{"compound": "Ti2GeN", "space_group": "#194", "system": "(10-11)-oriented surface, half a plane of N termination above Ge", "method": "DFT (r2SCAN)", "outer atoms move out from slab middle (N) [Å]": -0.20}
{"compound": "CaP4", "space_group": "#14", "system": "(100)-oriented surface, half a plane of Ca termination above P, from the bulk band edges", "method": "hybrid DFT (HSE06)", "ionization energy [eV]": 3.58}